With transition-state theory with Eckart tunneling on PW6B95-D3(BJ)//ωB97X-D3(BJ), we obtain for the RuF4 + CH3F abstraction channel of the gas-phase RuF5 + CH3 reaction (remark: not checked against measurements; overstated, as the saddle lies below the reactants) a base-10 logarithm of the limiting high-pressure rate constant k∞ in cm³ molecule⁻¹ s⁻¹ at 100 °C of -9.5, a base-10 logarithm of the limiting high-pressure rate constant k∞ in cm³ molecule⁻¹ s⁻¹ at 200 °C of -10.1, a base-10 logarithm of the limiting high-pressure rate constant k∞ in cm³ molecule⁻¹ s⁻¹ at 300 °C of -10.6 and a base-10 logarithm of the limiting high-pressure rate constant k∞ in cm³ molecule⁻¹ s⁻¹ at 400 °C of -10.9.

Calculations on Sc(N(CH3)2)3 + Si2H6 → ScH(N(CH3)2)2 + CH3N(CH3)SiH2SiH3 (gas phase) with transition-state theory with Eckart tunneling on ωB97M-V//ωB97X-D3(BJ) (remark: not checked against measurements; overstated, as the saddle lies below the reactants) yield a base-10 logarithm of the limiting high-pressure rate constant k∞ in cm³ molecule⁻¹ s⁻¹ at 100 °C of -15.7, a base-10 logarithm of the limiting high-pressure rate constant k∞ in cm³ molecule⁻¹ s⁻¹ at 200 °C of -14.1, a base-10 logarithm of the limiting high-pressure rate constant k∞ in cm³ molecule⁻¹ s⁻¹ at 300 °C of -13.4 and a base-10 logarithm of the limiting high-pressure rate constant k∞ in cm³ molecule⁻¹ s⁻¹ at 400 °C of -13.4.